DFT results

* NbAgZn6 in P4/mmm: r²SCAN absorption of a small sphere in water (400 to 700 nm) 12 μm²/μm³, absorption of a small sphere in water (700 to 1350 nm) 5.8 μm²/μm³
* Sr-La-Zn compound Sr₂LaZn in P4mm, No. 99: r²SCAN absorption of a small sphere in water (400 to 700 nm) 36 μm²/μm³, absorption of a small sphere in water (700 to 1350 nm) 5.7 μm²/μm³
* Pt2CdZn in P4/mmm: r²SCAN absorption of a small sphere in water (400 to 700 nm) 21 μm²/μm³, absorption of a small sphere in water (700 to 1350 nm) 5.9 μm²/μm³
* Ca-Au-In-Al compound CaAu₂InAl in P4/nmm, No. 129: r²SCAN absorption of a small sphere in water (400 to 700 nm) 26 μm²/μm³, absorption of a small sphere in water (700 to 1350 nm) 4.1 μm²/μm³
* thallium palladium telluride TlPdTe in C2/m, No. 12: r²SCAN+rVV10 absorption of a small sphere in water (400 to 700 nm) 15 μm²/μm³, absorption of a small sphere in water (700 to 1350 nm) 3.7 μm²/μm³
* Mg3In13 in P4/mmm: r²SCAN absorption of a small sphere in water (400 to 700 nm) 3.4 μm²/μm³, absorption of a small sphere in water (700 to 1350 nm) 0.78 μm²/μm³
* Ba-Zn-Sn compound Ba₂ZnSn₃ in Fmmm, No. 69: r²SCAN absorption of a small sphere in water (400 to 700 nm) 15 μm²/μm³, absorption of a small sphere in water (700 to 1350 nm) 6.9 μm²/μm³
* Sr-Ag-Au compound SrAg₃Au₉ in C2/m, No. 12: r²SCAN absorption of a small sphere in water (400 to 700 nm) 30 μm²/μm³, absorption of a small sphere in water (700 to 1350 nm) 3.1 μm²/μm³
* Nb-Ru-Au compound NbRuAu in Cmcm, No. 63: r²SCAN absorption of a small sphere in water (400 to 700 nm) 8.0 μm²/μm³, absorption of a small sphere in water (700 to 1350 nm) 2.8 μm²/μm³
* PmPo in Fm-3m: r²SCAN+rVV10 absorption of a small sphere in water (400 to 700 nm) 18 μm²/μm³, absorption of a small sphere in water (700 to 1350 nm) 21 μm²/μm³
* Sc-Ru-Ir compound Sc₄Ru₃Ir in I4/mmm, No. 139: r²SCAN absorption of a small sphere in water (400 to 700 nm) 15 μm²/μm³, absorption of a small sphere in water (700 to 1350 nm) 10 μm²/μm³
* yttrium scandium aluminum silicide YScAl₃Si₂ in Cm, No. 8: r²SCAN absorption of a small sphere in water (400 to 700 nm) 11 μm²/μm³, absorption of a small sphere in water (700 to 1350 nm) 4.3 μm²/μm³
* yttrium magnesium rhodium germanide Y₂MgRh₅Ge₂ in P4/mbm, No. 127: r²SCAN absorption of a small sphere in water (400 to 700 nm) 20 μm²/μm³, absorption of a small sphere in water (700 to 1350 nm) 4.9 μm²/μm³
* Zr2Sb in P-62m: r²SCAN absorption of a small sphere in water (400 to 700 nm) 18 μm²/μm³, absorption of a small sphere in water (700 to 1350 nm) 3.5 μm²/μm³
* B2 ScPt in Pm-3m, No. 221: r²SCAN absorption of a small sphere in water (400 to 700 nm) 33 μm²/μm³, absorption of a small sphere in water (700 to 1350 nm) 5.4 μm²/μm³
* Sr-Mg-Cu compound SrMg₉Cu₃ in C2/m, No. 12: r²SCAN absorption of a small sphere in water (400 to 700 nm) 15 μm²/μm³, absorption of a small sphere in water (700 to 1350 nm) 2.6 μm²/μm³